According to DFT-r2SCAN, Ru3Tc2C in P-6m2 has a magnetization M of 0.00 μ_B/atom. At the DFT-r2SCAN level, CoRuGa2 in Fm-3m shows an atomic volume of 12.7 Å³ per atom. At the phonons alone in r2SCAN, at 300 K level, C11b NbSi2 in I4/mmm (spin-orbit: if heavy) shows a phonon-limited electrical resistivity at room temperature of 11.80 μΩ cm and a r2SCAN electron mean free path at room temperature, including any spin-orbit correction of 11.5 nm. As measured, NbSi2 (P6222) has a resistivity of 50 μΩ cm. According to r2SCANh, AuAgK2S2 in C2/m has a calculated direct band gap of 3.10 eV, a calculated energy gap including spin-orbit interaction of 2.78 eV, a density of 3.71 g/cm3 and an E_hull (compound itself excluded from the hull) of 16 meV atom⁻¹.